Calculated properties

crystal; symmetry; system; theory; remark; result
Pd3Cd; No. 221; -; DFT (r2SCAN); -; "single-crystal elastic constant C44 62.51 GPa; polycrystalline Poisson's ratio ν (Hill average) 0.389; longitudinal wave speed cL in a polycrystal 4.250 km s⁻¹; polycrystalline shear wave velocity 1.809 km s⁻¹; Debye temperature from elastic constants 241.8 K"
PdNi3Ge2; P4mm; -; PET-OMat-S (machine-learned potential); -; "single-crystal elastic constant C44 20.33 GPa; polycrystalline Poisson's ratio ν (Hill average) 0.407; longitudinal wave speed cL in a polycrystal 4.785 km s⁻¹; polycrystalline shear wave velocity 1.898 km s⁻¹; Debye temperature from elastic constants 271.0 K"
In3Ga2N5; No. 119; -; SevenNet-l3i5 (machine-learned potential); -; "single-crystal elastic constant C44 83.03 GPa; polycrystalline Poisson's ratio ν (Hill average) 0.315; empirically estimated Vickers hardness 9.070 GPa; longitudinal wave speed cL in a polycrystal 5.873 km s⁻¹; polycrystalline shear wave velocity 3.055 km s⁻¹; Debye temperature from elastic constants 419.4 K"
Nb3CrAl2C2; No. 156; -; PET-OMat-S (machine-learned potential); -; "single-crystal elastic constant C44 126.1 GPa; polycrystalline Poisson's ratio ν (Hill average) 0.232; longitudinal wave speed cL in a polycrystal 7.014 km s⁻¹; polycrystalline shear wave velocity 4.145 km s⁻¹; Debye temperature from elastic constants 567.6 K"
CsCl3; R-3m; -; DFT-PBEsol; -; single-crystal elastic constant C44 -0.80 GPa
MgCuO2; I4mm; on the lattice of MgSnO2; DFT (LDA); -; single-crystal elastic constant C44 -5.73 GPa
TlAu2Sb; No. 123; -; SevenNet-l3i5 (machine-learned potential); -; "single-crystal elastic constant C44 4.27 GPa; polycrystalline Poisson's ratio ν (Hill average) 0.431; longitudinal wave speed cL in a polycrystal 2.433 km s⁻¹; polycrystalline shear wave velocity 0.849 km s⁻¹; Debye temperature from elastic constants 97.88 K"
LuBiO3; No. 161; -; hybrid DFT (HSE06); -; "single-crystal elastic constant C44 30.09 GPa; polycrystalline Poisson's ratio ν (Hill average) 0.142; longitudinal wave speed cL in a polycrystal 3.064 km s⁻¹; polycrystalline shear wave velocity 1.980 km s⁻¹; Debye temperature from elastic constants 258.1 K"
La3CuHfS7; No. 173; -; PET-OMat-S (machine-learned potential); doubtful: it relaxed to a cell whose proportions differ from the given one's by over 8%; "single-crystal elastic constant C44 16.72 GPa; polycrystalline Poisson's ratio ν (Hill average) 0.356; longitudinal wave speed cL in a polycrystal 3.828 km s⁻¹; polycrystalline shear wave velocity 1.808 km s⁻¹; Debye temperature from elastic constants 209.8 K"
TaAlCo3Ni; No. 160; -; EAM (force field); -; "single-crystal elastic constant C44 55.82 GPa; polycrystalline Poisson's ratio ν (Hill average) 0.331; longitudinal wave speed cL in a polycrystal 5.078 km s⁻¹; polycrystalline shear wave velocity 2.550 km s⁻¹; Debye temperature from elastic constants 361.4 K"
BaCdPt; P4/nmm; -; PET-MAD-S 1.6 (machine-learned potential); -; "single-crystal elastic constant C44 22.19 GPa; polycrystalline Poisson's ratio ν (Hill average) 0.326; longitudinal wave speed cL in a polycrystal 2.704 km s⁻¹; polycrystalline shear wave velocity 1.374 km s⁻¹; Debye temperature from elastic constants 152.2 K"
HfV3Cd2C2; No. 156; -; PET-OMat-S (machine-learned potential); -; "single-crystal elastic constant C44 54.70 GPa; polycrystalline Poisson's ratio ν (Hill average) 0.273; longitudinal wave speed cL in a polycrystal 4.976 km s⁻¹; polycrystalline shear wave velocity 2.782 km s⁻¹; Debye temperature from elastic constants 377.5 K"
Eu3TiPt4; No. 123; -; PET-OMat-S (machine-learned potential); -; "single-crystal elastic constant C44 30.27 GPa; polycrystalline Poisson's ratio ν (Hill average) 0.368; longitudinal wave speed cL in a polycrystal 3.182 km s⁻¹; polycrystalline shear wave velocity 1.456 km s⁻¹; Debye temperature from elastic constants 176.6 K"
MgCd5S3Te3; No. 156; fixed MgHg5S3Te3 cell; DFT-PBEsol; -; "single-crystal elastic constant C44 12.32 GPa; polycrystalline Poisson's ratio ν (Hill average) 0.353; longitudinal wave speed cL in a polycrystal 3.554 km s⁻¹; polycrystalline shear wave velocity 1.693 km s⁻¹; Debye temperature from elastic constants 183.3 K"
BeCd6Te7; No. 146; -; PET-OMAD-S+D3(BJ) (machine-learned potential); -; "single-crystal elastic constant C44 12.78 GPa; polycrystalline Poisson's ratio ν (Hill average) 0.358; longitudinal wave speed cL in a polycrystal 3.324 km s⁻¹; polycrystalline shear wave velocity 1.564 km s⁻¹; Debye temperature from elastic constants 167.0 K"
CaRhCl6; No. 148; -; SevenNet-l3i5 (machine-learned potential); -; "single-crystal elastic constant C44 14.60 GPa; polycrystalline Poisson's ratio ν (Hill average) 0.265; longitudinal wave speed cL in a polycrystal 3.201 km s⁻¹; polycrystalline shear wave velocity 1.812 km s⁻¹; Debye temperature from elastic constants 204.5 K"